Computed values

transition-state theory on optB88-vdW//r²SCAN+rVV10 (no better than guessing on published processes) gives the initial uptake of MoOF4 with no inhibitor on native copper oxide, modeled as Cu2O(100) with 5.6 bridging OH groups per nm², versus amorphous SiO2 with 4.1 OH groups per nm² (precursor gas at 10 Pa) (remark: r2SCAN+rVV10 missed its lab check on sticking probabilities; first steps on ideal surfaces, not a film's selectivity; one patch of a glass that a learned potential made; the slab has a lower form; this approach missed its lab check on selectivity) a log10(rate on oxidised Cu / rate on SiO2) at 250 °C of 0.1, a log10(rate on oxidised Cu / rate on SiO2) at 400 °C of 0.8 and a log10(rate on oxidised Cu / rate on SiO2) at 550 °C of 1.3. r²SCAN+rVV10 predicts that MoCl5 adsorbed on a full inhibitor layer of methanethiol (bound by MeSH + OH* → CH3S* + H2O; 4.5 per nm²) on amorphous Al2O3 with 7.2 OH per nm² (1.11 nm² cell) (remark: not checked against measurements; one patch of a glass that a learned potential made; the slab has a lower form) has a ΔE_ads for the molecularly adsorbed state (negative = stable) of -1.53 eV. HSE06 ΔSCF on r²SCAN+rVV10 geometries predicts that an O atom (in C2H3O2; bonded to C, and to Mg of the surface; accepting an H bond from O; one of 2 alike) of reacted acetic acid (split into C2H3O2 (on Mg) and H (on O)) on clean (100) surface of MgO (surface coverage 0.71 nm⁻²) (remark: other products may be lower) has an E_B(O 1s) (adsorbate-free surface E_vac = 0, calibrated to one experimental line) of 535.97 eV and an oxygen 1s core-electron binding energy shift (ΔCEBE) from the same level in the substrate of 2.27 eV. r2SCAN gives rock-salt AlN co-doped with 25 at.% Mg and 12.5 at.% Ta (cation basis) (fully relaxed, single Al30Mg12Ta6N48 SQS) (remark: not checked against measurements) an a-axis lattice parameter of 4.175 Å. r²SCAN-D4//PBE0-D3(BJ) gives the gas-phase reaction Si(OH) → Si + OH (remark: not checked against measurements) a bond dissociation enthalpy (BDE) at 298 K of 485.4 kJ/mol. rev-vdW-DF2 predicts that the conversion of adsorbed CH3C(O)O and adsorbed oxygen into adsorbed CH2C(O)O and adsorbed OH on Co(0001) (remark: not checked against measurements) has a reaction energy with each species adsorbed separately of 0.80 eV. ωB97M-V//ωB97X-D3(BJ) predicts that the gas-phase dissociation Si(SiMe3)Cl2⁺ → Si(SiMe3)Cl + Cl⁺ (remark: not checked against measurements) has a ΔE of dissociation at 0 K of 10.04 eV. PBEsol on rescaled r²SCAN geometries predicts that an unsupported (110) film with a thickness of 0.72 nm, made of Al-Sc compound Al3Sc [Pm-3m, No. 221] (5 atomic layers, Al-terminated on both sides, ordered F adlayer of 4.2 atoms/nm² on the top surface, T = 300 K, transport along [001]) (remark: not checked against measurements) has a ballistic conductance per unit width at E − E_F = -0.2 eV of 5.35 G₀/nm, a ballistic conductance per unit width at E − E_F = -0.1 eV of 5.90 G₀/nm, a ballistic conductance per unit width at E − E_F = +0.1 eV of 6.00 G₀/nm and a ballistic conductance per unit width at E − E_F = +0.2 eV of 5.62 G₀/nm. PBEsol predicts that rutile-phase TiO2 with 6 substitutional Hf on the Ti sublattice per 8-formula-unit supercell (SG Cm, 1 SQS cell, unstressed, ideal-rutile axes a ≤ b) (remark: the same calculation in PBEsol on the r2SCAN+rVV10 structure missed its lab check) has an ion-clamped dielectric constant in the a direction of 5.03, an ε_∞ (E ∥ b) of 5.03 and a high-frequency relative permittivity parallel to the c axis of 5.77. transition-state theory on optB88-vdW//r²SCAN+rVV10 predicts that the reaction Mo(MeCp)(CO)2(NO) → Mo(MeCp)(CO)(NO)* + CO (Mo(MeCp)(CO)2(NO) = dicarbonyl(methylcyclopentadienyl)(nitrosyl)molybdenum) on amorphous Si3N4 surface with 4.3 NH2 nm⁻² and 4.3 NH nm⁻² (lateral cell area 1.16 nm², under 10 Pa of gas) (remark: r2SCAN+rVV10 missed its lab check on sticking probabilities; its edge-sharing tetrahedra may be unusually reactive; one patch of a glass that a learned potential made; the slab has a lower form) has an Arrhenius activation energy of the reaction from the adsorbed state at 250 °C of 1.25 eV, a log10 of the forward rate constant from the adsorbed state (s⁻¹) at 250 °C of 0.5, a log10(k_−1/s⁻¹) for the reverse step at 250 °C of 7.3 and a log10 of the reaction probability at 250 °C of -9.0. r²SCAN+rVV10 predicts that polar orthorhombic (Pca21) Hf0.25Zr0.75O2 with uncompensated vacancies on 3.12% of the O sites (stress-free, one quasi-random Zr24Hf8O62 cell) (remark: not checked against measurements) has an arithmetic mean of the Voigt and Reuss bulk moduli of 206 GPa and a Hill shear modulus, G_H of 109 GPa. binary-encounter-Bethe (BEB) theory on Hartree-Fock orbitals with an ωB97M-V threshold gives gaseous HfF2 (name: hafnium difluoride) (remark: not checked against measurements; Hartree-Fock's electronic state may differ from DFT's; the spin-orbit correction may lower a closed shell slightly too much) a peak value of the total electron ionisation cross-section Q_ion of 6.18 Å² and an electron energy at the peak of the ionisation cross section of 82 eV.